r2SCAN+rVV10 predicts that the etch step (*O)2SiF2 + H2O(g) + H2O(g) → (*O)SiF2(OH) + *OH + H2O(g) (H2O breaking the Si-O back bond, with a second H2O as the proton's relay) on SiO2(0001) (α-quartz, 9.7 geminal SiOH/nm²) (1.44 nm² surface cell) (remark: not checked against measurements; a better way to the gas may need less) has an E_des of the gaseous product of 0.66 eV.